DFT results

At the r2SCAN meta-GGA level, RaCdF4 [Cmc21] shows a hole mass (along a) of 0.67 m_e and a hole mass (along c) of 20 m_e. At the r2SCAN meta-GGA level, RbMgRhF$_6$ [Imma] shows a hole mass (along a) of 2.0 m_e and a hole mass (along c) of 41 m_e. At the r2SCAN+U level, Bi4CoAl7O18 [P2] shows a hole mass (at 11° from a) of 3.9 m_e, a hole mass (at 11° from the normal to the ab plane) of 4.8 m_e and a hole mass (along b) of 9.6 m_e. At the r2SCAN+U+rVV10 level, MnInBr$_2$Cl [P2$_1$/m] shows a hole mass (along b) of 5.0 m_e, a hole mass (along c) of 5.3 m_e and a hole mass (normal to the bc plane) of 13 m_e.